r²SCAN gives UNi2SiC (Cmcm) a PDOS(E$_F$) of uranium 6d orbitals per eV per atom of U of 0.66, a PDOS(E$_F$) of uranium 5f orbitals per eV per atom of U of 1.52, a PDOS(E$_F$) of nickel 3d orbitals per eV per atom of Ni of 0.45, a PDOS(E$_F$) of silicon 3p orbitals per eV per atom of Si of 0.23 and a PDOS(E$_F$) of carbon 2p orbitals per eV per atom of C of 0.20.